Calculated properties

## Co2SbAsS2 (No. 4), ε_[001] = +2%, uniaxial
LDA results
E_strained − E_unstrained: 5.647 meV atom⁻¹
uniaxial normal stress (compression negative): 6.043 GPa

## Zn2SSe (No. 122), biaxial ε_∥ = -1%, (110) plane
Stillinger-Weber (force field) results
E_strained − E_unstrained: 2.000 meV atom⁻¹
average of the two in-plane principal stresses (tension taken as positive): -1.501 GPa

## ZrTiS6 (No. 6), strained +5.4% in shear between [010] and [001]
PET-OMat-S+D3(BJ) (machine-learned potential) results
E_strained − E_unstrained: 4.630 meV atom⁻¹
σ_shear: 1.402 GPa

## RbLaIn2Cl6 (No. 146), biaxial ε_∥ = -0.8%, (10-10) plane
PET-OMat-S (machine-learned potential) results
E_strained − E_unstrained: 0.158 meV atom⁻¹
average of the two in-plane principal stresses (tension taken as positive): -0.083 GPa

## Hf2N2S (No. 71), ε_[010] = -2.4%, uniaxial
LDA results
E_strained − E_unstrained: 7.366 meV atom⁻¹
uniaxial normal stress (compression negative): -6.042 GPa

## zirconium monotelluride (ZrTe) (No. 129), biaxial ε_∥ = +2.4%, (001) plane
r²SCAN+D3(BJ) results
E_strained − E_unstrained: 17.32 meV atom⁻¹
average of the two in-plane principal stresses (tension taken as positive): 4.433 GPa

## Cs3NaMoWO8 (No. 156), biaxial ε_∥ = -0.5%, (0001) plane
vdW-DF3-opt1 results
E_strained − E_unstrained: 0.416 meV atom⁻¹
average of the two in-plane principal stresses (tension taken as positive): -0.364 GPa

## barium hexafluoronickelate(IV) (BaNiF6) (No. 166), ε_[1-100] = +2%, uniaxial
PBEsol results
E_strained − E_unstrained: 0.863 meV atom⁻¹
uniaxial normal stress (compression negative): 0.956 GPa